Calculated properties

* Ag substituted for one Si atom 0.3 Å below the Si-terminated C49-TiSi2(021) surface, axes a < c < b: rev-vdW-DF2 (remark: the real surface would probably be partly covered by its own adatoms) height of Ag above the clean surface's top atoms -0.02 Å, displacement of Ag from the lattice site 0.48 Å, distance from Ag to the nearest Si 2.76 Å, distance from Ag to the nearest Ti 2.76 Å, Bader charge of Ag -0.26 e, largest displacement of a host atom 0.17 Å
* substitutional Ag on the Si site 4.5 Å below the Mo/Si-terminated (110) surface of tetragonal MoSi2: rev-vdW-DF2 (remark: run without spin, though it may be magnetic) height of Ag above the clean surface's top atoms -4.53 Å, displacement of Ag from the lattice site 0.06 Å, distance from Ag to the nearest Si 2.58 Å, distance from Ag to the nearest Mo 2.71 Å, Bader charge of Ag -0.42 e, largest displacement of a host atom 0.16 Å